DFT results

## (100) SnPb2Ge3 surface in I-4m2, thickness t = 9.0 Å
LDA results
electron work function: 4.41 eV